Computed values

According to DFT (r2SCAN), Ag1 B1 Pt2 (No. 164) has a resistivity times mean free path, ρλ (mean over directions) of 15.09 10⁻¹⁶ Ω m², a resistivity times mean free path, ρλ (in the basal plane) of 17.09 10⁻¹⁶ Ω m², a resistivity times mean free path, ρλ (along c) of 12.22 10⁻¹⁶ Ω m², a Poisson's ratio (Hill average) of 0.399, a longitudinal speed of sound in a polycrystal of 3.767 km/s and a transverse speed of sound in a polycrystal of 1.543 km/s.
At the DFT-PBEsol level, Al1 Cu2 Rh1 (No. 216) shows a resistivity times mean free path, ρλ (mean over directions) of 8.162 10⁻¹⁶ Ω m².
According to DFT (r2SCAN), C1 Ge1 Si2 (No. 8) (remark: doubtful) has a resistivity times mean free path, ρλ (mean over directions) of 10.36 10⁻¹⁶ Ω m².
According to GAM, C1 Hf1 Zr1 (No. 156) has a resistivity times mean free path, ρλ (mean over directions) of 16.15 10⁻¹⁶ Ω m², a resistivity times mean free path, ρλ (in the basal plane) of 12.72 10⁻¹⁶ Ω m², a resistivity times mean free path, ρλ (along c) of 35.04 10⁻¹⁶ Ω m², a Poisson's ratio (Hill average) of 0.305, a longitudinal speed of sound in a polycrystal of 4.851 km/s and a transverse speed of sound in a polycrystal of 2.569 km/s.
At the DFT-PBEsol level, ScAuAg (I4mm) shows a resistivity times mean free path, ρλ (mean over directions) of 16.12 10⁻¹⁶ Ω m², a resistivity times mean free path, ρλ (in the basal plane) of 15.62 10⁻¹⁶ Ω m², a resistivity times mean free path, ρλ (along c) of 17.22 10⁻¹⁶ Ω m² and a Poisson's ratio (Hill average) of 0.324.
At the DFT-PBEsol level, Ti1 Y1 Zr1 (No. 156) shows a resistivity times mean free path, ρλ (mean over directions) of 9.735 10⁻¹⁶ Ω m², a resistivity times mean free path, ρλ (in the basal plane) of 9.213 10⁻¹⁶ Ω m², a resistivity times mean free path, ρλ (along c) of 10.98 10⁻¹⁶ Ω m², a Poisson's ratio (Hill average) of 0.352, a longitudinal speed of sound in a polycrystal of 4.265 km/s and a transverse speed of sound in a polycrystal of 2.037 km/s.
According to DFT-PBEsol, ScZrNi2 (P4/mmm) has a resistivity times mean free path, ρλ (mean over directions) of 7.340 10⁻¹⁶ Ω m², a resistivity times mean free path, ρλ (in the basal plane) of 7.439 10⁻¹⁶ Ω m², a resistivity times mean free path, ρλ (along c) of 7.149 10⁻¹⁶ Ω m², a Poisson's ratio (Hill average) of 0.342, a longitudinal speed of sound in a polycrystal of 5.191 km/s and a transverse speed of sound in a polycrystal of 2.546 km/s.
At the BEEF-vdW level, Nb1 Ta2 (No. 139) shows a resistivity times mean free path, ρλ (mean over directions) of 4.707 10⁻¹⁶ Ω m², a resistivity times mean free path, ρλ (in the basal plane) of 4.363 10⁻¹⁶ Ω m², a resistivity times mean free path, ρλ (along c) of 5.587 10⁻¹⁶ Ω m², a Poisson's ratio (Hill average) of 0.363, a longitudinal speed of sound in a polycrystal of 4.378 km/s and a transverse speed of sound in a polycrystal of 2.031 km/s.
According to DFT-PBEsol, Au1 Ba1 Cu1 Zn1 (No. 160) has a resistivity times mean free path, ρλ (mean over directions) of 13.29 10⁻¹⁶ Ω m², a resistivity times mean free path, ρλ (in the basal plane) of 11.18 10⁻¹⁶ Ω m², a resistivity times mean free path, ρλ (along c) of 21.40 10⁻¹⁶ Ω m², a Poisson's ratio (Hill average) of 0.326, a longitudinal speed of sound in a polycrystal of 3.139 km/s and a transverse speed of sound in a polycrystal of 1.595 km/s.
According to DFT-PBEsol, trigonal BaSi2 ((11-20) biaxial strain, ε = -0.75%) (remark: doubtful) has a resistivity times mean free path, ρλ (mean over directions) of 19.98 10⁻¹⁶ Ω m².